We ran HSE06 on La4VP2Se (space group P2/m) (remark: not the ground state) and found that its bulk elastic modulus is 60 GPa. When BaBiO3 (barium bismuth oxide) (space group Pm-3m) is calculated with MACE-MPA-0 (machine-learned potential), the bulk elastic modulus is 113 GPa. Experimentally, BaBiO3 (C2/m) has a bulk modulus of 157 GPa (high-pressure X-ray diffraction). We ran SevenNet-l3i5 (machine-learned potential) on NiCu5Al4 (space group P3m1) and found that its bulk elastic modulus is 133 GPa. When TiWV2C4 (space group C2/m) is calculated with PET-OMat-S (machine-learned potential), the bulk elastic modulus is 276 GPa. When MnPd3Ni4 (space group I4/mmm) is calculated with PBEsol, the bulk elastic modulus is 198 GPa. When Ti3FeRh2 (space group P4/mmm) is calculated with PET-OMat-S (machine-learned potential), the bulk elastic modulus is 180 GPa. When ordered LiIn0.5Ga0.5Se2 (space group I-42m) is calculated with PET-OMAD-S (machine-learned potential), the bulk elastic modulus is 16 GPa. When TiMo5 (space group Cmmm) is calculated with HSE06, the bulk elastic modulus is 259 GPa. When SrAuO2 (space group Cmmm) is calculated with SevenNet-0 (machine-learned potential), the bulk elastic modulus is 89 GPa. We ran r²SCAN on RhNiCu3Al5 (space group P4mm) and found that its bulk elastic modulus is 156 GPa. We ran r2SCAN+rVV10 on HgO (mercury monoxide) (space group I4/mmm) and found that its bulk elastic modulus is 139 GPa. Measurements on HgO (Pnma) find a bulk modulus of 44 GPa. When In3AlP2As2 (space group P3m1) is calculated with r²SCAN, the bulk elastic modulus is 67 GPa. We ran HSE06 on YLuSi2 (space group Amm2) and found that its bulk elastic modulus is 97 GPa. We ran r²SCAN on Pd8AgAu (space group P2/m) (lattice fixed to that of Cu8AgAu) and found that its bulk elastic modulus is 415 GPa. We ran PBEsol on Sr2CoPO6 (space group Fm-3m) and found that its bulk elastic modulus is 176 GPa. We ran PBEsol on Pt3AlNi4 (space group Pmm2) and found that its bulk elastic modulus is 229 GPa. When Ta7Ni6 (space group R-3m) is calculated with PBEsol, the bulk elastic modulus is 235 GPa. When SnSSe (space group P6_3mc) is calculated with rev-vdW-DF2, the bulk elastic modulus is 33 GPa. When RuInF6 (space group R-3m) is calculated with r²SCAN (remark: not the ground state), the bulk elastic modulus is 14 GPa. We ran PET-OMat-S (machine-learned potential) on ordered Mg0.25Zn0.75Se (space group P-4m2) and found that its bulk elastic modulus is 53 GPa. We ran vdW-DF-C09 on TaTe2 (tantalum(IV) telluride) (space group R3m) (at p = 6 GPa) and found that its bulk elastic modulus is 79 GPa. When Au4Ni (space group I4/mmm) is calculated with MACE-MPA-0 (machine-learned potential), the bulk elastic modulus is 140 GPa. We ran SevenNet-0 (machine-learned potential) on Ca2MgSO6 (space group Fm-3m) and found that its bulk elastic modulus is 160 GPa. We ran PET-MAD-S 1.6 (machine-learned potential) on Ti2W2Cu3 (space group P3m1) and found that its bulk elastic modulus is 164 GPa. When Nb2Mo5 (space group C2/m) is calculated with MACE-MPA-0 (machine-learned potential), the bulk elastic modulus is 288 GPa. We ran MACE-MPA-0 (machine-learned potential) on Au3Sn (space group Pmmn) and found that its bulk elastic modulus is 93 GPa. When InGa3As3Bi (space group R3m) is calculated with MACE-MPA-0 (machine-learned potential), the bulk elastic modulus is 42 GPa. We ran PBEsol on HfMo8 (space group I4/mmm) and found that its bulk elastic modulus is 252 GPa. We ran HSE06 on SnTe3 (space group P4/nmm) and found that its bulk elastic modulus is 45 GPa. When SnSiGe2 (space group Pmm2) is calculated with PBEsol, the bulk elastic modulus is 63 GPa. We ran PBEsol on LiTiRhPb (space group F-43m) and found that its bulk elastic modulus is 129 GPa. We ran SevenNet-l3i5 (machine-learned potential) on Sr2CdO3 (space group I4/mmm) and found that its bulk elastic modulus is 85 GPa.